Simulation summary

Calculations on an Os_Al center in corundum (Al₂O₃) (charge 0, spin 1/2, about C3 symmetry, nucleus: O with 4 Al at 1.84 to 1.99 Å, 4.39 Å from the atom with the most spin, mean of 3 alike) with DD-PBE0 on HSE06 geometries yield an isotropic ¹⁷O hyperfine coupling a of -1.37 MHz, an axial ¹⁷O hyperfine coupling b (A∥ = a + 2b) of -0.33 MHz, a quadrupole coupling eQVzz/h of ¹⁷O of 2.22 MHz and a net spin on the atom (in its Voronoi cell) of 0.001 electrons.

With DFT (r2SCAN), we obtain for Mg_W substitutional defect in amorphous W₆₄B₂₀N₁₆ (arithmetic mean over sites) (remark: a learned potential made the glass) a Bader charge of Mg of 1.62 e, a Bader volume of Mg of 4.7 Å³, a magnetic moment of Mg of 0 μB and a distance from Mg to its nearest atom of 2.11 Å.

With ωB97M-V//ωB97X-D3(BJ), we obtain for the gas-phase dissociation Te(NH2)(NEt2)⁻ → Te(NH2)⁻ + NEt2 (remark: not checked against measurements) a dissociation energy at 0 K of 0.55 eV.

With harmonic transition-state theory on r2SCAN+rVV10//rev-vdW-DF2, we obtain for the reaction Al(iPr-amd)I2* → AlI2* + iPr-amd* on Al-terminated Ni2Al3(10-11) (iPr-amd: N,N'-diisopropylacetamidinate) (remark: the same calculation in rev-vdW-DF2 missed its lab check on barriers; the barrier may be far too high, as the path may not begin at the reactant's lowest pose; only an estimate, as no saddle converged) a log10 of the forward rate constant in s⁻¹ (200 °C) of 0.6, a log10 of the forward rate constant in s⁻¹ (300 °C) of 3.0, a log10 of the forward rate constant in s⁻¹ (400 °C) of 4.7, a log10 of the backward rate constant in s⁻¹ (300 °C, per site at unit coverages) of -1.2 and a log10 of the reaction probability per collision from the gas (300 °C) of 0.0.

Calculations on layered hexagonal (held flat) AlN with Ca on 8.33% of the cation sites and Hf on 8.33% of the cation sites (clamped to the wurtzite phase's (0001) plane at 0% biaxial strain, one quasi-random Al40Ca4Hf4N48 cell) with HSE06 on r2SCAN+rVV10 geometries (remark: not checked against measurements) yield an energy relative to the wurtzite film of 363.0 meV per formula unit.

Calculations on the C_O-Cl_O complex in monoclinic ZrO₂ (charge -2, spin 1/2, on the O site with 4 Zr at a mean 2.21 Å and the O site with 3 Zr at a mean 2.09 Å, about C1 symmetry, nucleus: Zr with 7 O at 2.02 to 2.31 Å, 3.27 Å from the atom with the most spin) with PBEsol on HSE06 geometries (remark: hardly checked against measurements for such a metal; much of the isotropic part may be the PAW potential's error; the isotropic part is numerically unsure by about 3 MHz; the orbital term is left out, and may be large; the isotropic part lacks core polarization) yield an isotropic ⁹¹Zr hyperfine coupling a of 4.26 MHz.

Calculations on Cr on Al's site in YAG (Y3Al5O12) in Ia-3d (on the 16a site with 6 O neighbours at a mean 1.92 Å) with r2SCAN with HSE06 band edges (remark: a charge may not be stable; the carriers may be the host's own; this method missed its lab check) yield a highest stable charge of 3 e.

With DFT (r2SCAN), we obtain for an O atom (bonded to 2 In, 1 Ga and 1 Zn; 3.87 Å from the defect) at interstitial H (charge -1; as a hydroxyl; nearest metals In at 2.4 Å, In at 2.7 Å, In at 2.8 Å, Ga at 2.9 Å and In at 3.4 Å) in amorphous In-Ga-Zn-O (In:Ga:Zn = 10:1:1) (remark: not checked against measurements; a learned potential made the glass; the structure isn't a minimum in HSE06; it may ionize in a larger cell; metals trap two of the electrons, and in HSE06 such forms are almost never as stable as charge +1; includes a lasting rearrangement of the glass; without the cell's charged background, about 0.2 eV higher per unit of positive charge; with the core hole its sign may differ) an initial-state O 1s binding-energy shift (relative to its element's mean in the defect-free film) of 0.44 eV and an initial-state O 1s binding-energy shift (relative to the same atom without the defect) of 0.00 eV.

With hybrid DFT (HSE06), we obtain for an Er_Zr center in HfZrO₄ in P1̄ (atomically ordered alloy) (remark: this charge state isn't settled) a distance from the Er atom to its nearest neighbour, O (charge +3) of 2.15 Å and a displacement of the Er atom from the lattice site (charge +3) of 0.21 Å.

With r2SCAN ΔSCF, we obtain for the C_P-O_P complex in InP (charge 0, atom: In with 1 C at 2.18 Å and 2 P at 2.55 to 2.56 Å, 2.2 Å from the defect) (remark: such values missed their lab check, which had only other elements; one k-point can split like atoms by about 0.3 eV) a core-level In 3d binding-energy shift (relative to the perfect crystal) of 0.28 eV, an initial-state part of the In 3d shift (relative to the perfect crystal) of 0.24 eV and a final-state (screening) part of the In 3d shift (relative to the perfect crystal) of 0.04 eV.

With harmonic transition-state theory on RPBE//rev-vdW-DF2, we obtain for the surface reaction Mo(CO)₅(ads) → Mo(CO)₄(ads) + CO(ads) on Mo/N-terminated β-Mo₂N(001) (remark: only an estimate, as no saddle converged) a log10 of the forward rate constant in s⁻¹ (200 °C) of 8.9, a log10 of the forward rate constant in s⁻¹ (300 °C) of 9.6 and a log10 of the forward rate constant in s⁻¹ (400 °C) of 10.0.

Calculations on the gas-phase protolysis Mo(N(CH3)2)4 + (CH3)2NNH2 → Mo(CH3N(CH3)NH)(N(CH3)2)3 + HN(CH3)2 with ωB97X-D3(BJ) yield an activation entropy at 298 K and 1 bar (from separated reactants, singlet path) of -198.5 J/(mol K) and a zero-point contribution to the activation enthalpy (from separated reactants, singlet path) of -2.3 kJ/mol.

Calculations on a recoiling Ga atom in GaN in P63mc (wurtzite structure, bonded to 4 N, 192-atom cell at 0 K, kicked along [0.91 -0.22 -0.69 -1], 48° from pointing at a bonded neighbour, on a line that passes 0.9 Å from the N atom 4.5 Å ahead, one trajectory after a recoil of 29.7 eV) with DFT (r2SCAN) (remark: not checked against measurements) yield an energy stored in the relaxed damage of 11.36 eV.

Calculations on RhCl(CO)2 adsorbed on Si-terminated MnP-type RhSi(011) (axes b < a < c) precovered with 7.6 CH3 per nm² (1.58 nm² cell) with r2SCAN+rVV10//rev-vdW-DF2 (remark: the same calculation in rev-vdW-DF2 missed its lab check on clean surfaces; the surface itself rearranges; the layer rearranges into a higher form than its reference, and a lower one may exist; it may split as it lands; the search may have missed a lower arrangement of the layer) yield a change in adsorption energy from the clean surface (positive if weaker) of 1.68 eV.

Calculations on the Si adatom on the terminating Si layer of C11b-phase WSi₂(101) (most stable bulk-truncated termination) with r2SCAN + transition-state theory with r2SCAN vibrations (remark: this method missed its lab check on pure metals' adatoms; this ideal face wouldn't be stable in equilibrium) yield a log10 of the defect's own diffusion coefficient in cm²/s at 300 °C (along [010]) of -6.8.

With r2SCAN+rVV10, we obtain for the etch step (*N)SiF3 + HF(g) → *NH + SiF4(g) (HF breaking the last Si-N back bond; once the site has reacted with 2 HF) on amorphous Si3N4 with 4.3 NH2 and 4.3 NH per nm² (at the Si that starts bonded to F at 1.57, F at 1.58, F at 1.59 and N at 1.68 Å, whose 1.68 Å bond breaks, 1.16 nm² cell) (remark: one patch of a glass that a learned potential made; one site of one small amorphous model; the reference surface relaxed to a lower form; the surface is metastable, as it has a lower form) a highest occupied level of the slab (before the step, relative to vacuum) of -5.09 eV and a lowest unoccupied level of the slab (before the step, relative to vacuum) of -0.94 eV.

With DFT (LDA), we obtain for ZrO₂:(Mg,Ta) in the polar Pca2₁ phase, on 6.25% and 12.5% of cation sites respectively (0 GPa, Zr₂₆Ta₄Mg₂O₆₄ quasirandom supercell, single configuration) (remark: not checked against measurements) a Hill bulk modulus of 212 GPa and a Hill shear modulus of 104 GPa.

Calculations on the reaction H2O(g) → OH* + H* (dissociative adsorption; OH goes to the In atom and H to the N atom) at two bonded surface atoms (bare In and bare N) on clean InN(112̄0) surface (slab model with a 1.40 nm² lateral cell) with HSE06-D3(BJ)//r2SCAN+rVV10 (remark: r2SCAN+rVV10 missed its lab check on barriers; a higher saddle may lie on the way) yield an activation barrier (from the adsorbed state) of 0.92 eV, a transition-state energy (relative to the separated reactants) of -0.43 eV and a reverse barrier of 1.17 eV.

With rev-vdW-DF2, we obtain for Ti(N(CH3)2)2Cl2 adsorbed on Si-terminated C54-TiSi2(111) precovered with 5.1 I per nm² (1.36 nm² cell) a longest Ti-N bond length within the adsorbate of 1.88 Å, a longest C-N bond length within the adsorbate of 1.46 Å and a longest Ti-Cl bond length within the adsorbate of 2.28 Å.

Calculations on the reaction Si-Si + HCl → Si-Cl + H-Si of one molecule with one Si-Si bond in Si-rich a-SiN:H with 13 at.% H (Si₅₂N₅₆H₁₆ model) (for one 2.44 Å bond taken as typical, between an attacked Si with 3 N and 1 Si nearest neighbours and a leaving Si with 3 N and 1 Si at 90°, 114° and 119° to the bond) with r2SCAN on r2SCAN+rVV10 geometries (remark: the same calculation in r2SCAN+rVV10 missed its lab check on reaction energies; the glass is a bond-switching model) yield a reaction energy (from the free gas and the empty glass, negative if favourable) of 1.89 eV.

Calculations on the N_C-O_C complex in 4H-SiC (h and k C sites, moment 0 μB for q = +1 and 1 μB for q = 0, metastable structure for q = +1) with DD-r2SCAN (remark: one charge is never the lowest (negative U)) yield a transition level above valence band (+1/0) of 3.00 eV and a transition level below conduction band (+1/0) of 0.50 eV.

With r2SCAN with semicore states, we obtain for an O atom (bonded to 2 In and 1 Zn at 1.94 to 2.09 Å) in amorphous In-Zn oxide (In:Zn = 2:1) (defect-free, quenched sample 5) (remark: such values missed their lab check; a learned potential made the glass; the sign means little, as η is near 1) a quadrupole coupling C_Q of ¹⁷O of 4.26 MHz.

Calculations on an added Ag atom in a-AlN (total cell charge 0, mean over cells of the lowest-energy site) with HSE06 on r2SCAN geometries (remark: not checked against measurements; a learned potential made the glass; the glass settled further in some cells; charge or spin leaves the guest in some cells) yield a solution energy (against a free Ag atom) of 0.12 eV.

With r2SCAN+rVV10, we obtain for the reaction F* + H* → HF(g) (recombinative desorption) at facing atoms of two dimer rows (Ge-F and Sn-H) on otherwise H-covered Ge(001)-2×1 (2.56 nm² cell) (remark: this method missed its lab check on barriers; a state with two lone dangling bonds may have a lower, spin-polarized form) an activation barrier of 1.84 eV, a reverse barrier (from the adsorbed products) of 0.40 eV and an overall barrier (largest rise from any state to a later one, desorption included) of 1.84 eV.